Calculated properties

Formula, Symmetry, Theory, Remark, Result
GaAlAsSb, R3m, MACE-MPA-0 (machine-learned potential), -, second-order elastic constant C44 24.04 GPa
rhombohedral TiSnSi8C10, R3m, GFN1-xTB (tight binding), -, second-order elastic constant C44 79.97 GPa; maximum zone-centre vibrational frequency of the computational cell 879.5 cm^-1; Hill-averaged Poisson ratio 0.263; isotropic aggregate V_P 9.605 km/s; transverse wave speed c_T in a polycrystalline solid 5.444 km/s; Debye temperature (elastic) 799.0 K
rhombohedral Al2AsSb, R3m, PET-OMat-S+D3(BJ) (machine-learned potential), -, second-order elastic constant C44 28.00 GPa
trigonal Cd2MgSeTe2, P3m1, PET-OMAD-S (machine-learned potential), -, second-order elastic constant C44 11.06 GPa; maximum zone-centre vibrational frequency of the computational cell 284.1 cm^-1
trigonal CoNi3Ag4Cu8, P3m1, EAM (force field), -, "second-order elastic constant C44 27.10 GPa; maximum zone-centre vibrational frequency of the computational cell 257.1 cm^-1; energy of mixing ΔE_mix (reference states: CoAgCu2 and NiAgCu2, both in space group P3m1) 0.154 meV per atom; Hill-averaged Poisson ratio 0.385; isotropic aggregate V_P 4.198 km/s; transverse wave speed c_T in a polycrystalline solid 1.815 km/s"
HfNbV4, R-3m, PET-MAD-S 1.6 (machine-learned potential), -, second-order elastic constant C44 54.70 GPa; maximum zone-centre vibrational frequency of the computational cell 245.7 cm^-1
trigonal PdAgCuIn, P3m1, PET-OMat-S (machine-learned potential), -, second-order elastic constant C44 37.30 GPa; Hill-averaged Poisson ratio 0.379; isotropic aggregate V_P 3.608 km/s; transverse wave speed c_T in a polycrystalline solid 1.591 km/s; Debye temperature (elastic) 207.0 K
In4AlP5, R3m, GFN1-xTB (tight binding), -, second-order elastic constant C44 23.89 GPa
tetragonal TaNbCo6, P4/mmm, PET-OMat-S (machine-learned potential), -, second-order elastic constant C44 156.4 GPa
hexagonal Ga2TeSe, P-6m2, PET-OMat-S+D3(BJ) (machine-learned potential), -, second-order elastic constant C44 9.14 GPa
trigonal In2SbP, P3m1, DFT-PBE, -, second-order elastic constant C44 18.74 GPa; Hill-averaged Poisson ratio 0.290; isotropic aggregate V_P 3.812 km/s; transverse wave speed c_T in a polycrystalline solid 2.074 km/s; Debye temperature (elastic) 218.6 K
rhombohedral BiSbSeTe2, R3m, PET-OMat-S+D3(BJ) (machine-learned potential), -, second-order elastic constant C44 31.25 GPa
tetragonal Ta2WMo2, I4mm, EAM (force field), -, second-order elastic constant C44 108.5 GPa
trigonal CrPtTe4, P-3m1, PET-OMat-S (machine-learned potential), -, second-order elastic constant C44 16.16 GPa
tetragonal MnFeNi, I4mm, MEAM (force field), not the ground state, second-order elastic constant C44 69.67 GPa
trigonal WMoPt3Al7, P312, PET-OMAD-S (machine-learned potential), -, second-order elastic constant C44 67.77 GPa; Hill-averaged Poisson ratio 0.300
TiNb2MoN4, P-3m1, PET-MAD-S 1.6 (machine-learned potential), -, second-order elastic constant C44 209.3 GPa
rhombohedral In2Ga2AlAs5, R3m, SevenNet-l3i5 (machine-learned potential), -, second-order elastic constant C44 24.30 GPa; Hill-averaged Poisson ratio 0.290; empirical Vickers hardness estimate 4.053 GPa; isotropic aggregate V_P 4.303 km/s; transverse wave speed c_T in a polycrystalline solid 2.339 km/s; Debye temperature (elastic) 261.9 K
YSc2N3, I4/mmm, SevenNet-l3i5 (machine-learned potential), -, second-order elastic constant C44 125.6 GPa
ScAl3O6, R3, DFT-PBEsol, -, second-order elastic constant C44 117.2 GPa; Hill-averaged Poisson ratio 0.268; isotropic aggregate V_P 9.750 km/s; transverse wave speed c_T in a polycrystalline solid 5.486 km/s; Debye temperature (elastic) 866.0 K
rhombohedral Co8GeSi7, R3, GFN1-xTB (tight binding), -, second-order elastic constant C44 79.83 GPa
hexagonal CrMoCN, P-6m2, PET-OMat-S (machine-learned potential), -, second-order elastic constant C44 229.8 GPa; Hill-averaged Poisson ratio 0.243; isotropic aggregate V_P 8.957 km/s; transverse wave speed c_T in a polycrystalline solid 5.216 km/s; Debye temperature (elastic) 821.5 K
hexagonal TaNbC2, P-6m2, MACE-MPA-0 (machine-learned potential), -, second-order elastic constant C44 39.79 GPa
rhombohedral Ga5PAs4, R3m, PET-MAD-S 1.6 (machine-learned potential), -, second-order elastic constant C44 36.97 GPa; Hill-averaged Poisson ratio 0.236; empirical Vickers hardness estimate 6.339 GPa; isotropic aggregate V_P 4.900 km/s; transverse wave speed c_T in a polycrystalline solid 2.880 km/s; Debye temperature (elastic) 337.7 K